Calculated properties

La3Pt on amorphous HfO2
functional: r2SCAN with HSE06 band edges
remark: a learned potential made the glass; doubtful
hole injection barrier: 4.571 eV

PtSb in contact with ZnO(10-10)
functional: r²SCAN
interfacial energy: 1.10 J m⁻²

HfNI on SnS
functional: r2SCAN+rVV10
binding energy E_b: 16.49 meV/Å^2
interlayer separation: 3.60 Å
interlayer dipole step: -0.147 eV

Pt3Sn(111)/B-type pentoxide-structured Nb2O5(110) stack
functional: r2SCAN+rVV10
interface spacing: 2.17 Å